formula; case; method; remark; result
hydroxylated monoclinic HfO2(-111), with 2.3 terminal OH and 2.3 bridging OH per nm²; "C atom (in C6H14O2Ti; bonded to 3 H and C; 2.4 Å above the adsorbate-free surface's top heavy atom; one of 2 alike) of the adsorbed product of the step O-H* + O-Ti(OiPr)3* → (O)2Ti(OiPr)2* + iPrOH (earlier: Ti(OiPr)4 binds at O-H and loses OiPr as iPrOH), coverage 0.76 per nm²"; r2SCAN ΔSCF on r2SCAN+rVV10 geometries; "not checked against measurements; the product may have lower forms"; "core-level C 1s binding-energy shift (relative to C bonded to 3 H and C in gaseous Ti(OiPr)4) -0.74 eV; initial-state part of the C 1s shift (relative to C bonded to 3 H and C in gaseous Ti(OiPr)4) 0.06 eV; final-state (screening) part of the C 1s shift (relative to C bonded to 3 H and C in gaseous Ti(OiPr)4) -0.80 eV"
dried amorphous SiO2 surface with strained, exposed Si and a free OH density of 1.4 nm⁻²; "C atom (bonded to 2 H and 2 C; one of 2 alike) of intact adsorbed butanal, adsorbate coverage of 0.69 per nm²"; r2SCAN ΔSCF on r2SCAN+rVV10 geometries; "not checked against measurements; one small patch, and a learned potential made the glass; the surface is metastable, as it has a lower form; at best metastable, as a reacted form is lower"; "core-level C 1s binding-energy shift (relative to C bonded to 2 H and 2 C in gaseous butanal, a mean over 2 such atoms) 0.90 eV; initial-state part of the C 1s shift (relative to C bonded to 2 H and 2 C in gaseous butanal, a mean over 2 such atoms) 1.72 eV; final-state (screening) part of the C 1s shift (relative to C bonded to 2 H and 2 C in gaseous butanal, a mean over 2 such atoms) -0.82 eV"